Computed values

## tr6-CaSi2, neutral C interstitial defect, 24-atom supercell
DFT-PBEsol results
density of states within about 0.4 eV of the Fermi energy: 0.207 states/eV per atom

## FeB-type TiSi, Sc-for-Ti substitution, Sc doping level: 25%
RPBE results
density of states within about 0.4 eV of the Fermi energy: 0.505 states/eV per atom

## cubic Ag1 Li3 in No. 225, neutral Li monovacancy (next to 8 Li), 32-atom supercell
WC results
density of states within about 0.4 eV of the Fermi energy: 0.355 states/eV per atom

## C16 Zr2Fe, neutral Fe monovacancy, 24-atom supercell
DFT-r2SCAN results
density of states within about 0.4 eV of the Fermi energy: 1.030 states/eV per atom